DFT results

According to HSE06 on r2SCAN geometries, an O atom (bonded to 1 In and 2 Ga; 3.09 Å from the defect) at interstitial H (charge -1; as a hydroxyl; nearest metals Ga at 2.5 Å, Zn at 2.7 Å, In at 2.8 Å, In at 3.1 Å and In at 3.1 Å) in a-InGaZnO₄ (low density, 4.75 g/cc) (remark: such values missed their lab check; a learned potential made the glass; metals trap two of the electrons, and in HSE06 such forms are almost never as stable as charge +1; includes a lasting rearrangement of the glass) has a ¹⁷O C_Q of 6.04 MHz.